formula	theory	remark	result
amorphous ternary In-Sc-O oxide, In:Sc = 5:1 by atom count	DD-PBE0	a learned potential made the glass; not checked against measurements	ion-clamped dielectric constant 4.07
fluorinated wurtzite ZnO(0001), with 5.6 bridging F per nm²	r2SCAN on r2SCAN+rVV10 geometries	the slab has an unscreened polarization field	out-of-plane ε∞ in the middle of a thin slab 4.5
GaN(10-10), with one F on each top Ga and one H on each top N	r2SCAN on r2SCAN+rVV10 geometries	-	out-of-plane ε∞ in the middle of a thin slab 5.3
hydroxylated cubic bixbyite Y2O3(111) (3.1 bridging OH/nm²)	r2SCAN on r2SCAN+rVV10 geometries	-	out-of-plane ε∞ in the middle of a thin slab 3.9